First-principles data

## La₃SbPN [P2₁/m]
r2SCAN+rVV10 results
interband imaginary permittivity ε″ at 0.5 eV: 3.1
interband imaginary permittivity ε″ at 0.75 eV: 2.7
interband imaginary permittivity ε″ at 1 eV: 3.0
interband imaginary permittivity ε″ at 1.25 eV: 3.4
interband imaginary permittivity ε″ at 1.5 eV: 6.1
interband imaginary permittivity ε″ at 2 eV: 7.7

## Sr₂Ir₃ZnGa₄ [P4̄m2]
DFT-r2SCAN results
interband imaginary permittivity ε″ at 0.5 eV: 72
interband imaginary permittivity ε″ at 0.75 eV: 68
interband imaginary permittivity ε″ at 1 eV: 39
interband imaginary permittivity ε″ at 1.25 eV: 25
interband imaginary permittivity ε″ at 1.5 eV: 23
interband imaginary permittivity ε″ at 2 eV: 16

## Pt2FeAl [Pmmn]
DFT-r2SCAN results
interband imaginary permittivity ε″ at 3 eV: 14
interband imaginary permittivity ε″ at 5 eV: 7.8

## TaIr₂Pd [P4/mmm]
DFT-r2SCAN results
interband imaginary permittivity ε″ at 3 eV: 33
interband imaginary permittivity ε″ at 5 eV: 11

## NbV₂Mo₂ [R3̄m]
DFT-r2SCAN results
interband imaginary permittivity ε″ at 3 eV: 21
interband imaginary permittivity ε″ at 5 eV: 14

## Sc₂ZrPtO [P4/mmm]
DFT-r2SCAN results
interband imaginary permittivity ε″ at 0.5 eV: 35
interband imaginary permittivity ε″ at 0.75 eV: 26
interband imaginary permittivity ε″ at 1 eV: 23
interband imaginary permittivity ε″ at 1.25 eV: 23
interband imaginary permittivity ε″ at 1.5 eV: 19
interband imaginary permittivity ε″ at 2 eV: 15

## Mg2PtCu [Pmmm]
DFT-r2SCAN results
interband imaginary permittivity ε″ at 0.5 eV: 57
interband imaginary permittivity ε″ at 0.75 eV: 48
interband imaginary permittivity ε″ at 1 eV: 41
interband imaginary permittivity ε″ at 1.25 eV: 29
interband imaginary permittivity ε″ at 1.5 eV: 18
interband imaginary permittivity ε″ at 2 eV: 12

## Au8In3Ga2 [C2/m]
DFT-r2SCAN results
interband imaginary permittivity ε″ at 0.5 eV: 134
interband imaginary permittivity ε″ at 0.75 eV: 91
interband imaginary permittivity ε″ at 1 eV: 54
interband imaginary permittivity ε″ at 1.25 eV: 36
interband imaginary permittivity ε″ at 1.5 eV: 29
interband imaginary permittivity ε″ at 2 eV: 19

## Sc₂Zn₃Ge₃ [Pmmm]
DFT-r2SCAN results
interband imaginary permittivity ε″ at 3 eV: 13
interband imaginary permittivity ε″ at 5 eV: 9.7

## Y₂In₃Sn [Pmm2]
DFT-r2SCAN results
interband imaginary permittivity ε″ at 3 eV: 15
interband imaginary permittivity ε″ at 5 eV: 5.8

## D023 Cu₃Zn [I4/mmm]
DFT-r2SCAN results
interband imaginary permittivity ε″ at 0.5 eV: 161
interband imaginary permittivity ε″ at 0.75 eV: 44
interband imaginary permittivity ε″ at 1 eV: 12
interband imaginary permittivity ε″ at 1.25 eV: 5.4
interband imaginary permittivity ε″ at 1.5 eV: 3.0
interband imaginary permittivity ε″ at 2 eV: 2.5

## La₂Rh₃ [Cmce]
DFT-r2SCAN results
interband imaginary permittivity ε″ at 0.5 eV: 48
interband imaginary permittivity ε″ at 0.75 eV: 47
interband imaginary permittivity ε″ at 1 eV: 40
interband imaginary permittivity ε″ at 1.25 eV: 29
interband imaginary permittivity ε″ at 1.5 eV: 31
interband imaginary permittivity ε″ at 2 eV: 26

## Ca₂Ir [I4/mcm]
DFT-r2SCAN results
interband imaginary permittivity ε″ at 3 eV: 10
interband imaginary permittivity ε″ at 5 eV: 4.6

## YAu₉Zn₃ [C2/m]
DFT-r2SCAN results
interband imaginary permittivity ε″ at 3 eV: 7.5
interband imaginary permittivity ε″ at 5 eV: 5.1

## LaAu2GaAl [I-4m2]
DFT-r2SCAN results
interband imaginary permittivity ε″ at 3 eV: 11
interband imaginary permittivity ε″ at 5 eV: 6.3

## La8Bi3AsTe4 [R-3m]
r2SCAN+rVV10 results
interband imaginary permittivity ε″ at 3 eV: 9.1
interband imaginary permittivity ε″ at 5 eV: 9.7